[ωB97M-V//ωB97X-D3(BJ)] gas-phase ion-pair formation e⁻ + HfCl3(acac) → HfCl2(acac)⁺ + Cl⁻ + e⁻, acac: acetylacetonato (remark: not checked against measurements): thermodynamic threshold (T = 0 K) = 6.85 eV
[PBE0-D3(BJ)//ωB97X-D3(BJ)] YH2⁺ + OH⁻ channel in the electron-impact ion-pair dissociation of gas-phase YH2(OH) (remark: not checked against measurements): thermodynamic threshold (T = 0 K) = 10.07 eV
[ωB97M-V//ωB97X-D3(BJ)] reaction GeF2I2(g) + e⁻ → GeFI2⁻(g) + F(g) (remark: not checked against measurements): thermodynamic threshold (T = 0 K) = 1.09 eV
[PBE0-D3(BJ)//ωB97X-D3(BJ)] gas-phase dissociative ionization e⁻ + HNMe2 → CH2NHMe⁺ + H + 2 e⁻, parent molecule: dimethylamine: thermodynamic threshold (T = 0 K) = 9.66 eV
[B2GP-PLYP-D3(BJ)//ωB97X-D3(BJ)] dissociation of an isolated SeO(OH) molecule into Se(OH) and O⁻ upon capture of a free electron (remark: not checked against measurements): thermodynamic threshold (T = 0 K) = 2.69 eV
[CCSD(T)//ωB97X-D3(BJ)] gas-phase dissociative ionization e⁻ + SeCl(OiPr) → Se(OiPr)⁺ + Cl + 2 e⁻ (remark: not checked against measurements): thermodynamic threshold (T = 0 K) = 11.03 eV
[CCSD(T)//ωB97X-D3(BJ)] the gas-phase dissociative electron attachment e⁻ + RhH2Cl → RhHCl + H⁻ (remark: not checked against measurements; a species has a lower, rearranged form): thermodynamic threshold (T = 0 K) = 2.09 eV
[ωB97M-V//ωB97X-D3(BJ)] the gas-phase dissociative ionization e⁻ + W(CO)3(N2) → W(CO)3 + N2⁺ + 2 e⁻ (remark: not checked against measurements): thermodynamic threshold (T = 0 K) = 16.91 eV
[ωB97M-V//ωB97X-D3(BJ)] the gas-phase dissociative electron attachment e⁻ + GeH(OMe)2 → GeH(OMe)⁻ + OCH3 (remark: not checked against measurements): thermodynamic threshold (T = 0 K) = 1.46 eV
[CCSD(T)//ωB97X-D3(BJ)] the gas-phase dissociative electron attachment e⁻ + CoF2(OH) → CoF2 + OH⁻ (remark: not checked against measurements): thermodynamic threshold (T = 0 K) = 0.46 eV
[CCSD(T)//ωB97X-D3(BJ)] the gas-phase dissociative ionization e⁻ + SeH(CF3) → SeH⁺ + CF3 + 2 e⁻ (remark: not checked against measurements): thermodynamic threshold (T = 0 K) = 12.46 eV
[CCSD(T)//ωB97X-D3(BJ)] the gas-phase ion-pair formation e⁻ + Si2H5Cl → Si2H5⁺ + Cl⁻ + e⁻, parent molecule: chlorodisilane (remark: not checked against measurements): thermodynamic threshold (T = 0 K) = 8.59 eV
[B2GP-PLYP-D3(BJ)//ωB97X-D3(BJ)] gas-phase dissociative ionization e⁻ + GaMe(PH3) → GaMe⁺ + PH3 + 2 e⁻ (remark: not checked against measurements): thermodynamic threshold (T = 0 K) = 7.91 eV
[CCSD(T)//ωB97X-D3(BJ)] gas-phase dissociative electron attachment e⁻ + EtSH → CH2CH2SH + H⁻, parent molecule: ethanethiol (remark: not checked against measurements): thermodynamic threshold (T = 0 K) = 3.54 eV
[PBE0-D3(BJ)//ωB97X-D3(BJ)] the gas-phase dissociative ionization e⁻ + AlCl2(OiPr) → AlCl(OiPr) + Cl⁺ + 2 e⁻ (remark: not checked against measurements): thermodynamic threshold (T = 0 K) = 17.87 eV
[ωB97M-V//ωB97X-D3(BJ)] the gas-phase dissociative ionization e⁻ + Hf(MeCp)(NMe2)2 → Hf(MeCp)(NMe2)⁺ (rearranged) + NMe2 + 2 e⁻ (remark: not checked against measurements): thermodynamic threshold (T = 0 K) = 9.34 eV